DFT results

Crystal; Space group; Functional; Result
La2Rh4ZnSn3; P-4m2; r2SCAN; "mean net atomic charge of La from Bader analysis 1.61 e; mean net atomic charge of Rh from Bader analysis -0.98 e; mean net atomic charge of Zn from Bader analysis 0.17 e; mean net atomic charge of Sn from Bader analysis 0.18 e"
Zr₂NbAl; Cmcm, no. 63; r2SCAN; "mean net atomic charge of Zr from Bader analysis 0.81 e; mean net atomic charge of Nb from Bader analysis -0.60 e; mean net atomic charge of Al from Bader analysis -1.01 e"